First-principles data

Crystal  Symmetry  System  Method  Energy of cleavage [J m-2]
TiTe2  No. 166  nanosheet, 4L  rVV10  0.4
NiS2  No. 14  nanosheet, 2L  rVV10  0.5
V2MoTe6  No. 12  nanosheet, 1L  rVV10  0.5
In7GaSe8  R3m  sheet, 1 layer  HSE06+D3  0.2
CdI2-type SiS2  -  nanosheet, 3L  r²SCAN+D3(BJ)  0.3
HfSSe  No. 11  nanosheet, 2L  PET-OMat-S+D3(BJ) (machine-learned potential)  0.4
HgHI  No. 1  nanosheet, 1L  r²SCAN+D3(BJ)  0.1
ZnPS3  No. 2  nanosheet, 2L  HSE06+D3  0.2
ZnAs2F12  No. 2  nanosheet, 2L  r²SCAN+D3(BJ)  0.2
Hf4PtS10  No. 12  nanosheet, 2L  rVV10  0.4
Mo2SeS3  No. 6  nanosheet, 2L  LDA  0.3
CaFAt  No. 129  nanosheet, 2L  r²SCAN+D3(BJ)  0.3
La2PbI2  R-3m  sheet, 1 layer  r²SCAN+D3(BJ)  0.2
HgIrCl6  No. 5  nanosheet, 1L  vdW-DF-cx  0.3
CdAt2  P-3m1  sheet, 3 layers  r²SCAN+D3(BJ)  0.2
Bi2Sb2STe5  No. 8  nanosheet, 1L  LDA  0.3
BSe  No. 42  nanosheet, 4L  r²SCAN+D3(BJ)  0.3
MnCoTe2  No. 115  nanosheet, 3L  rVV10  0.6
TlCdFBr2  No. 11  nanosheet, 1L  LDA  0.2
MoVS4  Cm  sheet, 2 layers  r²SCAN+D3(BJ)  0.5
Be2H3BO5  No. 1  nanosheet, 3L  r²SCAN+D3(BJ)  3.2
Ga2TeSe  P63mc  sheet, 2 layers  r²SCAN+D3(BJ)  0.3
WSnS4  Pmmn  sheet, 3 layers  LDA  0.3
SnReS4  Pmma  sheet, 1 layer  r²SCAN+rVV10  0.9